Compound & Space group & Case & Functional & E$_{sol}$(O_C) [eV] & Heat of solution of oxygen on the carbon sublattice at the solubility limit [eV] & Change in supercell volume on replacing one carbon atom with oxygen [Å³] \\
\hline
Ta$_{2}$Mo$_{4}$C$_{5}$ & No. 10 & dilute O dopant & r²SCAN & -3.25 & 0.62 & 0.9 \\